CsLu$_2$Zr$_2$N$_5$ (R$\bar{3}$m, No. 166) was studied in r2SCAN, where its bulk modulus equals 148 GPa.
La$_3$Co$_4$Si$_2$B$_2$I (I$\bar{4}$m2, No. 119) was studied in r2SCAN, where its bulk modulus equals 91 GPa.
Within r2SCAN, Ru$_8$ZnGa$_{23}$ (C2/m, No. 12) is found to have a bulk modulus of 121 GPa.
Within r2SCAN+rVV10, La$_{10}$C$_2$O$_3$N$_5$ (C2/m, No. 12) is found to have a bulk modulus of 125 GPa.
Within r2SCAN+rVV10, HfSb$_2$S$_5$ (R$\bar{3}$m, No. 166) is found to have a bulk modulus of 36 GPa.
Within r2SCAN, Rb$_2$Ba$_{22}$Si$_8$O$_{39}$ (P4/m, No. 83) is found to have a bulk modulus of 75 GPa.
PbIn$_2$S$_4$ (Pnma, No. 62) was studied in r2SCAN+rVV10, where its bulk modulus equals 69 GPa.
Within r2SCAN+rVV10, Sc$_3$Sb$_2$Se (Immm, No. 71) is found to have a bulk modulus of 77 GPa.
Within r2SCAN+rVV10, germanium diiodide (P6$_3$/m, No. 176) is found to have a bulk modulus of 6 GPa.
Within r2SCAN+U, Cs$_{16}$Li$_{16}$Co$_7$O$_{28}$(PO$_4$) (P1, No. 1) is found to have a bulk modulus of 41 GPa.
Sn$_4$B$_2$O$_{11}$ (P2, No. 3) was studied in r2SCAN, where its bulk modulus equals 174 GPa.
Within r2SCAN+U, Ba$_7$Cu$_4$Ir$_4$SbO$_{24}$ (P1, No. 1) is found to have a bulk modulus of 113 GPa.
NaBa$_7$MnMo$_7$O$_{32}$ (P$\bar{4}$, No. 81) was studied in r2SCAN+rVV10, where its bulk modulus equals 62 GPa.
K$_5$GdO$_4$ (Pmmn, No. 59) was studied in r2SCAN+rVV10, where its bulk modulus equals 38 GPa.
Rb2Ni9In8Ga3 (R-3m) was studied in r2SCAN+rVV10, where its bulk modulus equals 44 GPa.
Within r2SCAN, TaNb$_4$C$_5$ (Immm, No. 71) is found to have a bulk modulus of 318 GPa.
Within r2SCAN, MnRuIrSn (P42/mmc) is found to have a bulk modulus of 213 GPa.
LiCuAl$_2$Se$_4$ (I$\bar{4}$, No. 82) was studied in r2SCAN+rVV10, where its bulk modulus equals 57 GPa.
Within r2SCAN+U, PbMn$_3$(PO$_4$)$_3$ (Imma, No. 74) is found to have a bulk modulus of 107 GPa.
Ti2ON (P-62m) was studied in r2SCAN, where its bulk modulus equals 234 GPa.
LuBi3O6 (P1) was studied in r2SCAN+U, where its bulk modulus equals 54 GPa.
Ca$_{10}$CoCr$_9$O$_{38}$(O$_2$) (P1, No. 1) was studied in r2SCAN+U, where its bulk modulus equals 68 GPa.
Within r2SCAN, La$_2$Lu$_3$YMoSb$_2$ (Pmm2, No. 25) is found to have a bulk modulus of 58 GPa.
Within r2SCAN+U+rVV10, CaMo$_2$F$_{14}$ (R$\bar{3}$, No. 148) is found to have a bulk modulus of 20 GPa.